In the lab, CsTaWO6 (defect pyrochlore, Fd-3m) shows an optical gap of 3.8 eV (powder, undoped).
Task: estimate the DFT-HSE06 result for CsTaWO$_{6}$ (Imma, orthorhombic).
Answer: calculated band-gap energy 4.22 eV

Experimentally, BaSi2O5 (Pnma) has a density of 3.73 g/cm³ (given as specific gravity).
Q: What does DFT-PBE give for BaSi2O5 (Cmc21)?
A: The theoretical density is 3.11 g/cc, the energy above the lowest-energy combination of other phases is 62 meV atom⁻¹ and the cohesive energy of the solid is 6.19 eV per atom.

Q: What does r²SCAN+U give for KCoCl$_{4}$ (I4$_{1}$/a, tetragonal)?
A: The maximum on-site magnetic moment is 2.88 μ_B, the saturation magnetic polarisation J$_{s}$ is 0.00 T and the ferromagnetic stabilization energy relative to the lowest competing magnetic order is -2 meV per magnetic atom.

Q: What does r²SCAN+U give for Cs4Co3O8 (P-4)?
A: The theoretical density is 4.69 g/cc, the energy above the lowest-energy combination of other phases is 164 meV atom⁻¹ and the density of states at the Fermi energy is 0.36 per eV per atom.

Q: What does DFT-r2SCAN give for NaAuGa (P-62m, hexagonal)?
A: The bulk modulus K is 58 GPa.

Q: What does r²SCAN+rVV10 give for β-KBiSe$_{2}$?
A: The energy cost of selenium loss to the elemental solid is 1.08 eV per Se atom and the mass of selenium liberated in step 1 relative to initial sample mass is 19.4 %.

Task: estimate the r²SCAN+U result for Na$_{3}$Ni$_{3}$MnO$_{8}$ (C2/m, monoclinic).
Answer: energy above the lowest-energy combination of other phases 10 meV atom⁻¹ and density of states at the Fermi energy 0.27 per eV per atom

Q: What does DFT-r2SCAN give for RbTlF$_{3}$ (Fm-3m, cubic)?
A: The theoretical density is 5.42 g/cc and the cohesive energy of the solid is 3.48 eV per atom.

Task: estimate the r²SCAN+U result for Li$_{2}$Fe$_{3}$MoO$_{6}$ (Cm, monoclinic).
Answer: theoretical density 5.31 g/cc

Task: estimate the DFT-r2SCAN result for Cs$_{2}$AuAs (Cmcm, orthorhombic).
Answer: V/N 37.0 Å3/atom

Task: estimate the r²SCANh result for Na$_{2}$SrO$_{2}$ (Fdd2, orthorhombic).
Answer: V/N 16.9 Å3/atom

Task: estimate the a study of an altermagnet's splitting in HSE06 (with r²SCAN+rVV10's k-mesh correction) result for CuFeO(PO$_{4}$) (C2/c, monoclinic).
Answer: mean altermagnetic spin-splitting energy calculated with the HSE06 hybrid functional 0.086 eV

Q: What does DFT-r2SCAN give for Rb2KIrO6 (C2/m)?
A: The formation energy is -1.11 eV per atom.

Task: estimate the r²SCANh result for InAl$_{4}$P$_{5}$ (Pna2$_{1}$, orthorhombic).
Answer: V/N 21.4 Å3/atom

Q: What does DFT-r2SCAN give for CaCd$_{3}$O$_{4}$ (Cmmm, orthorhombic)?
A: The V/N is 13.2 Å3/atom.

Q: What does r²SCAN+rVV10 give for Fe2O(OH)2Cl2 (C2/m)?
A: The V/N is 13.1 Å3/atom.